Calculated properties

Task: estimate the ωB97M-V/SMD//B3LYP-D4 result for the first transition state in the aqueous cleavage of the Ga-N bond of GaF2(H2O)-NHGa(OH)2(H2O) (a cluster model of GaN) by H2O2 (keeping its O-O bond) (3 further explicit waters, etchant at 1 mol/L, a path on which the metal first binds the new group; at this point: 2 Ga-O bonds form and H transfer).
Answer: WBI of the Ga–N bond to the leaving group 0.54, IAO partial charge of the central Ga 1.37 e, IAO partial charge of the leaving nitrogen atom -0.94 e and bond order (Wiberg) of the nascent Ga–O bond 0.11